Computed values

Task: estimate the LDA result for the (110) facet of tetragonal Ag5Al2 in I4/mmm, tetragonal (4.3 Å film) (remark: doubtful: it includes the strain energy of another functional's geometry).
Answer: specific surface energy 1.4 J m⁻²

Q: What does r2SCAN+D3(BJ) give for the (10-11) facet of trigonal SrOs2O6 in P-31m, trigonal (13.6 Å film)?
A: The specific surface energy is 0.9 J m⁻².

Task: estimate the r2SCAN result for the (11-20) facet of rhombohedral Mn2FeCo in R3m, rhombohedral (4.9 Å film).
Answer: specific surface energy 2.0 J m⁻²

Q: What does r2SCAN give for the (100) facet of tetragonal EuPdGe3 in I4mm, tetragonal (4.4 Å film)?
A: The specific surface energy is 0.8 J m⁻².

Task: estimate the WC result for the (10-10) surface of SrAgCu2Sb2 in P-3m1 (7.6 Å film) (remark: doubtful: it includes the strain energy of another functional's geometry).
Answer: specific surface energy 1.0 J m⁻²

Task: estimate the HSE06 result for the (001) facet of triclinic Sc2GeTe4 in P-1, triclinic (19.2 Å film) (remark: doubtful: it includes the strain energy of another functional's geometry).
Answer: specific surface energy 0.9 J m⁻²

Q: What does PET-OMat-S (machine-learned potential) give for the (110) surface of Ti5Pt4Pd in P4/mmm (3.9 Å film)?
A: The specific surface energy is 1.9 J m⁻².

Q: What does r2SCAN give for the (311) facet of cubic Pd2Si in Fm-3m, cubic (11.9 Å film)?
A: The specific surface energy is 1.6 J m⁻².